Sr2Hg4CdIn in R-3m | GGA-PBEsol | calculated band gap 0.00 eV
ordered MnPS1.5Se1.5 in No. 146 | r2SCAN0 | calculated band gap 3.27 eV